Simulation summary

A Zn atom (bonded to 4 O; 3.38 Å from the defect) at interstitial H (charge -1; as a hydroxyl; nearest metals In at 2.4 Å, In at 2.5 Å, Zn at 2.6 Å, Zn at 2.8 Å and Ga at 3.1 Å) in low-density a-InGaZnO4 (ρ = 5.24 g/cm³) was studied in r2SCAN (remark: not checked against measurements; a learned potential made the glass; metals trap two of the electrons, and in HSE06 such forms are almost never as stable as charge +1; includes a lasting rearrangement of the glass; without the cell's charged background, about 0.2 eV higher per unit of positive charge; with the core hole its sign may differ), where its Zn 1s XPS binding energy shift (initial-state approximation) referenced to the mean of all Zn sites in the defect-free film equals -0.06 eV and its initial-state chemical shift of the Zn 1s XPS binding energy from the same atom's defect-free value equals -0.06 eV.